Simulation summary

Within r2SCAN+rVV10 shifted to the HSE06 gap, C15H18O5S2 (Cc, monoclinic) is found to have a refractive index at 589 nm (at 47° from c) of 1.67, a refractive index at 589 nm (along b) of 1.69 and a refractive index at 589 nm (at 21° from a) of 1.77.
Within r2SCAN+rVV10 shifted to the HSE06 gap, In2PoS4 (I4/m, tetragonal) is found to have a refractive index at 589 nm (across c) of 3.07 and a refractive index at 589 nm (along c) of 2.58.